Computed values

r2SCAN ΔSCF on r2SCAN+rVV10 geometries gives an In atom (bonded to 3 Cl, and to 2 O of the surface) of intact adsorbed InCl3 on pristine am-InGaZnO₄ surface (coverage 0.86 per nm²) (remark: its lab check passed, but had no case like this; one small patch, and a learned potential made the glass; its calibration, in a metal, may not carry over) an In 3d5/2 core-level binding energy (CLBE, from the surface's pre-adsorption vacuum level, aligned to one measured peak) of 451.21 eV.